Simulation summary

Q: What does PBE give for the (1 1 0) face of β-manganese(II) pyrovanadate (C2/m) (film thickness 10.2 Å)?
A: The mean distance to the nearest neighbour is 1.795 Å, the distance between the film's outermost nuclei is 9.500 Å and the shortest distance between two atoms is 1.718 Å.

Q: What does PBEsol give for the (100) surface of WGeSi (I4mm) (6.5 Å film)?
A: The mean distance to the nearest neighbour is 2.576 Å, the distance between the film's outermost nuclei is 5.121 Å and the shortest distance between two atoms is 2.525 Å.

Task: estimate the r2SCAN result for the (0 1 0) face of MoTi (Cmmm) (film thickness 4.6 Å).
Answer: mean distance to the nearest neighbour 2.637 Å, distance between the film's outermost nuclei 2.235 Å and shortest distance between two atoms 2.609 Å

Task: estimate the PBEsol result for the (1 0 0) face of NdRh2Si2 (I4/mmm) (film thickness 6.0 Å).
Answer: mean distance to the nearest neighbour 2.498 Å, distance between the film's outermost nuclei 4.133 Å and shortest distance between two atoms 2.333 Å

Q: What does PBEsol give for the (0 1 0) face of BRbSe3 (P21/c) (film thickness 12.3 Å)?
A: The mean distance to the nearest neighbour is 2.323 Å, the distance between the film's outermost nuclei is 10.29 Å and the shortest distance between two atoms is 2.037 Å.

Q: What does PBE give for the (100) surface of ZrTiO4 (I-4m2) (3.9 Å film)?
A: The mean distance to the nearest neighbour is 1.912 Å, the distance between the film's outermost nuclei is 3.258 Å and the shortest distance between two atoms is 1.795 Å.

Q: What does PBEsol give for the (11-20) face of CoRh (P-6m2) (film thickness 9.2 Å)?
A: The mean distance to the nearest neighbour is 2.467 Å, the distance between the film's outermost nuclei is 7.871 Å and the shortest distance between two atoms is 2.379 Å.

Task: estimate the PBE+D3(BJ) result for a freestanding sheet of HfTe3 (hafnium tritelluride) (P21/m) (2-layer stack).
Answer: mean distance to the nearest neighbour 2.888 Å, height between the outermost atoms 16.53 Å and mean spacing of the layers 9.832 Å